{"formula": "Rb₃LaSm₂Te₆", "sg": "C2/m", "xc": "r²SCAN+rVV10", "V/N [A^3/atom]": 39}